amorphous InGaZnO4, Ga atom (bonded to 5 O; 2.79 Å from the defect) at interstitial H (charge -1; as H on metal; nearest metals In at 1.9 Å, In at 1.9 Å, Ga at 2.8 Å, Ga at 2.8 Å and Zn at 3.2 Å); r²SCAN (remark: such values missed their lab check; a learned potential made the glass; usually not the lowest form at this charge; includes a lasting rearrangement of the glass); C_Q(⁷¹Ga) 11.6 MHz; quadrupolar asymmetry parameter ηQ 0.39